First-principles data

Calculations on a (100) slab of Al$_{2}$IrTi (about 8 Å thick, with Pt for the outermost Al) with MVS yield a workfunction of 4.5 eV. With LDA, we obtain for neutral $\mathrm{Va_{Se}}$ (site 1 of 3) in a sheet of V$_{2}$Se$_{3}$ (30-atom cell) a workfunction of 5.2 eV. With HISS, we obtain for the (001) facet of orthorhombic Co$_{3}$Si [Cmcm] (7.3 Å film) (remark: doubtful) a workfunction of 4.4 eV. With vdW-DF-C09, we obtain for a two-dimensional crystal of monoclinic W$_{3}$NbS$_{7}$Se [Cm] (1 layer) (remark: doubtful) a workfunction of 5.8 eV. Calculations on the (110) surface of Sc4TiIr5 [P4/mmm] (8.7 Å film) with r2SCAN+SOC yield a workfunction of 4.2 eV. Calculations on the (100) surface of ScHfSn [P4/nmm] (8.4 Å film) with HISS yield a workfunction of 3.9 eV. Calculations on the (110) facet of tetragonal Al$_{3}$Cu$_{4}$W [P4/mmm] (3.9 Å film) with HSEsol yield a workfunction of 4.4 eV. With PBEsol+SOC, we obtain for the (110) facet of cubic AlCo$_{2}$Ta [Fm$\bar{3}$m] (4.2 Å film) a workfunction of 4.6 eV. Calculations on the (11$\bar{2}$0) facet of hexagonal GaPdSc [P$\bar{6}$m2] (8.7 Å film) with HSE06 yield a workfunction of 4.3 eV. With r2SCAN+rVV10, we obtain for the (110) facet of tetragonal Al$_{4}$Cu$_{3}$Co [P4/mmm] (8.2 Å film) a workfunction of 4.7 eV. Calculations on the (11$\bar{2}$0) facet of rhombohedral Y$_{2}$TeS [R3m] (4.0 Å film) with HSE06 yield a workfunction of 3.4 eV. With HSE12s, we obtain for the (100) facet of orthorhombic Ta$_{2}$Si [Pnma] (10.1 Å film) a workfunction of 3.7 eV. With HSE06, we obtain for the (010) facet of monoclinic Ir$_{2}$Ca$_{3}$Ge$_{4}$ [C2/m] (8.6 Å film) a workfunction of 4.0 eV. With MVS, we obtain for the (001) facet of orthorhombic Sn$_{2}$AuPd$_{8}$ [Immm] (12.0 Å film) a workfunction of 4.7 eV. With r2SCAN+SOC, we obtain for the (001) facet of orthorhombic Ga$_{2}$PtZr [Pnma] (4.9 Å film) a workfunction of 4.5 eV. Calculations on the (10$\bar{1}$0) facet of trigonal AgRh$_{2}$Sr$_{6}$ [P$\bar{3}$1m] (12.7 Å film) with HSE06 yield a workfunction of 2.4 eV.